First-principles data

formula  space group  system  theory  quadrupole coupling eQVzz/h of ²⁷Al [MHz]  net spin on the atom (in its Voronoi cell) [electrons]
wurtzite AlN  P63mc  vacancy of Al next to a vacancy of N, charge -1, spin 1/2, about Cs symmetry, nucleus: Al with 3 N at 1.82 to 1.84 Å, 3.37 Å from the atom with the most spin  DD-PBE0 on HSE06 geometries  25.7  0.177
α-Al2O3  R-3c  interstitial N, charge 0, spin 1/2, about C1 symmetry, nucleus: Al with 5 O at 1.83 to 2.08 Å and 1 N at 1.92 Å, 1.92 Å from the atom with the most spin  DD-PBE0 on HSE06 geometries  -9.32  -0.003